DFT results

r²SCAN+rVV10 predicts that rhombohedral K4AgPu3Se8 in No. 166 has a mean K Bader volume of 21.3 Å3, a mean Ag Bader volume of 20.5 Å3, a mean Pu Bader volume of 20.7 Å3 and a mean Se Bader volume of 36.6 Å3. r²SCAN+rVV10 gives triclinic Ca5As2 in No. 2 a mean Ca Bader volume of 20.3 Å3 and a mean As Bader volume of 46.2 Å3. r²SCAN+rVV10 predicts that trigonal Ac6ZnSi2S14 in No. 143 has a mean Zn Bader volume of 14.5 Å3, a mean Ac Bader volume of 24.0 Å3, a mean Si Bader volume of 5.5 Å3 and a mean S Bader volume of 29.4 Å3. r²SCAN+rVV10 gives orthorhombic Y7IrSe5 in No. 36 a mean Y Bader volume of 17.3 Å3, a mean Ir Bader volume of 42.2 Å3 and a mean Se Bader volume of 31.3 Å3. r2SCAN gives cubic VRhSn in No. 216 a mean V Bader volume of 11.8 Å3, a mean Rh Bader volume of 21.8 Å3 and a mean Sn Bader volume of 20.8 Å3. r2SCAN predicts that orthorhombic Sr3Zn9In2 in No. 71 has a mean Sr Bader volume of 19.0 Å3, a mean Zn Bader volume of 20.9 Å3 and a mean In Bader volume of 25.4 Å3. r2SCAN gives Nb2CrRh in P4/mmm a mean Nb Bader volume of 14.6 Å3, a mean Cr Bader volume of 13.1 Å3 and a mean Rh Bader volume of 18.8 Å3. r2SCAN predicts that tetragonal Cr2Ir3Zn in No. 123 has a mean Cr Bader volume of 9.2 Å3, a mean Ir Bader volume of 17.6 Å3 and a mean Zn Bader volume of 10.2 Å3. r²SCAN+rVV10 predicts that RbTlAu2Se2 in Amm2 has a mean Rb Bader volume of 26.4 Å3, a mean Tl Bader volume of 31.1 Å3, a mean Au Bader volume of 29.5 Å3 and a mean Se Bader volume of 31.0 Å3. r2SCAN predicts that hexagonal PtCuZn3Sn2 in No. 194 has a mean Pt Bader volume of 23.4 Å3, a mean Cu Bader volume of 14.4 Å3, a mean Zn Bader volume of 14.6 Å3 and a mean Sn Bader volume of 20.7 Å3. r2SCAN gives monoclinic Sr2Mg(BO3)2 in No. 12 a mean Sr Bader volume of 15.7 Å3, a mean Mg Bader volume of 4.6 Å3, a mean B Bader volume of 1.5 Å3 and a mean O Bader volume of 14.2 Å3. r2SCAN gives rhombohedral Sc4RhZnGa2 in No. 166 a mean Sc Bader volume of 11.5 Å3, a mean Rh Bader volume of 26.9 Å3, a mean Zn Bader volume of 22.3 Å3 and a mean Ga Bader volume of 24.5 Å3.